Electrons in NaGaH3BP2O10 (space group C2/c) was studied in r2SCAN with spin–orbit coupling, where its maximum PF/τ at room temperature equals 3.0 ×10¹⁰ W/(m K² s), its maximum PF/τ at 600 K equals 8.4 ×10¹⁰ W/(m K² s) and its maximum PF/τ at 900 K equals 16 ×10¹⁰ W/(m K² s).